| crystal | case | method | remark | result |
|---|---|---|---|---|
| Mo thermal ALD on Mo(110) with MoOCl3 as the precursor and HCHO as the co-reactant | doses: 10 Pa for 2 s then 100 Pa for 10 s, with 5 s purges | a mean-field microkinetic model on RPBE//rev-vdW-DF2 (worse than guessing on published processes) | this model missed its lab check; saturation is unsure, as dense layers rebuild the surface; no growth of Mo, with solid C favoured; that may be false, as this functional puts deposition too far uphill; not yet steady | net Mo loading per cycle at T = 400 °C -0.089 atoms/nm² |
| thermal ALD of MoSi2 on Si-terminated tetragonal MoSi2(112) from Mo(CO)6, then SiH4, then H2 | doses: 10 Pa for 2 s then 100 Pa for 10 s then 100 Pa for 10 s, with 5 s purges | a mean-field microkinetic model on rev-vdW-DF2 (worse than guessing on published processes) | this model missed its lab check; the model has no sink for the precursor's carbon, so any that stays limits growth; saturation is unsure, as dense layers rebuild the surface; no growth of MoSi2; that may be false, as this functional puts deposition too far uphill; not yet steady | net Mo loading per cycle at T = 300 °C 0.00 atoms/nm²; net Si loading per cycle at T = 300 °C 0.0084 atoms/nm² |
| thermal ALD of Mo3Si on Si-terminated Mo3Si(110) from MoOCl4, then SiH2I2 | doses: 10 Pa for 2 s then 100 Pa for 10 s, with 5 s purges | a mean-field microkinetic model on r2SCAN+rVV10//rev-vdW-DF2 (worse than guessing on published processes) | this model missed its lab check; some by-products' volatility is assumed; saturation is unsure, as dense layers rebuild the surface; no growth of Mo3Si, with solid SiO2 favoured; that may be false, as this functional puts deposition too far uphill; the amount may depend on the film's assumed reach | net Mo loading per cycle at T = 300 °C 0.00 atoms/nm²; net Si loading per cycle at T = 300 °C 0.00 atoms/nm² |